With DFT (r2SCAN), we obtain for Na<sub>3</sub>Al<sub>2</sub>(PO<sub>4</sub>)<sub>3</sub> (Ia-3d) a shear modulus of 90 GPa and a Young's modulus of 223 GPa.
Calculations on Lu<sub>2</sub>MgHfAs<sub>4</sub> (I4/mmm) with DFT (r2SCAN) yield a shear modulus of 60 GPa and a Young's modulus of 146 GPa.